- monoclinic ordered In0.2Al0.2Ga0.6Sb in Pm: DFT (LDA) InGa4Sb5–InAl4Sb5 mixing energy (R3m endmembers as reference) 2.004 meV atom⁻¹
- monoclinic ordered In0.2Al0.6Ga0.2Sb in Pm: DFT (LDA) InGa4Sb5–InAl4Sb5 mixing energy (R3m endmembers as reference) 1.480 meV atom⁻¹